Simulation summary

formula; symmetry; case; theory; remark; result
hexagonal NbWTe4; P-6m2, no. 187; point defect As(Te) (next to 3 W), 1-in-16 replacement; rev-vdW-DF2; doubtful: the average over energy may be far from the value at the Fermi level itself, and can even change the other way; density of states within about 0.4 eV of the Fermi level 0.560 states/eV per atom
trigonal W3Mo2C2P3; P3m1, no. 156; point defect Ta(Mo) (site 2 of 2), 16.7% Ta-doped; SCAN; -; density of states within about 0.4 eV of the Fermi level 0.328 states/eV per atom
Ni3Si; P4/mmm; Sb substituting for Si, under +2% of biaxial strain in the (001) plane, 25% Sb; PBEsol; doubtful: the average over energy may be far from the value at the Fermi level itself, and can even change the other way; density of states within about 0.4 eV of the Fermi level 0.536 states/eV per atom
hexagonal trirubidium arsenide; P6_3/mmc, no. 194; point defect S(As), 1-in-6 replacement; r2SCAN; -; density of states within about 0.4 eV of the Fermi level 0.138 states/eV per atom
FeCoPtNi; Pmmm; -; BLYP; -; "density of states within about 0.4 eV of the Fermi level 0.816 states/eV per atom; spin polarisation near the Fermi level -38.71 %; largest spin moment on one atom 2.813 μB"
HfSn2Te3Se3; -; ultrathin sheet; r2SCAN; -; density of states within about 0.4 eV of the Fermi level 0.235 states/eV per atom
tetragonal VIr3; I4/mmm, no. 139; neutral vanadium on the Ir site (site 1 of 2), 32-atom host supercell; r2SCAN; -; density of states within about 0.4 eV of the Fermi level 0.737 states/eV per atom
B2 AlRh; Pm-3m, no. 221; point defect Mo(Al), 25% Mo-doped; PW91; -; "density of states within about 0.4 eV of the Fermi level 0.843 states/eV per atom; spin polarisation near the Fermi level 33.50 %; net spin moment of the cell 1.917 μB; largest spin moment on one atom 1.085 μB"
orthorhombic Hf5Zr2N7; Immm, no. 71; point defect Ta(Hf) (site 3 of 3), 10% Ta-doped; PBE; -; density of states within about 0.4 eV of the Fermi level 0.317 states/eV per atom
cubic germanium; Ia-3, no. 206; neutral point defect V(Ge), 32-atom host supercell; PBEsol; -; density of states within about 0.4 eV of the Fermi level 0.243 states/eV per atom
monoclinic ordered PtGe0.5Si0.5; Cm, no. 8; -; LDA; -; density of states within about 0.4 eV of the Fermi level 0.255 states/eV per atom
rhombohedral Zr2Ti2C3N; R3m, no. 160; point defect Nb(Ti) (next to 6 C), 25% Nb-doped; r2SCAN; -; density of states within about 0.4 eV of the Fermi level 0.232 states/eV per atom
trigonal Ti5ZrN6; P-3m1, no. 164; point defect B(N) (site 3 of 3), 16.7% B-doped; PBEsol; -; density of states within about 0.4 eV of the Fermi level 0.429 states/eV per atom
rocksalt hafnium(III) nitride; -; -; PBE; -; density of states within about 0.4 eV of the Fermi level 0.302 states/eV per atom
rhombohedral CoAl4; R-3m, no. 166; point defect Mn(Co), 25% Mn-doped; rSCAN; -; "density of states within about 0.4 eV of the Fermi level 0.413 states/eV per atom; spin polarisation near the Fermi level -8.57 %; net spin moment of the cell 5.34 μB; largest spin moment on one atom 3.336 μB"
orthorhombic ZnAg11Sb4; Fmm2, no. 42; -; LAK; -; density of states within about 0.4 eV of the Fermi level 0.271 states/eV per atom